r2SCAN predicts that Pd5B2 (C2/c) (face: (1 0 0)) has a surface energy weighted by Wulff facet area fractions of 1.63 J m-2, a Wulff area fraction of the main facet family of 16 %, an equilibrium crystal shape (ECS) flatness of 1.01, an elongation of the equilibrium crystal shape of 1.13, a Wadell sphericity of the Wulff polyhedron of 0.97 and a ΔE$_{f}$ (5 nm particle) of -0.106 eV atom⁻¹.
r2SCAN+U+rVV10 gives triclinic CuMgP$_{2}$O$_{7}$ (P$\bar{1}$, no. 2) a ΔH$_{f}$ of -2.4 eV atom⁻¹.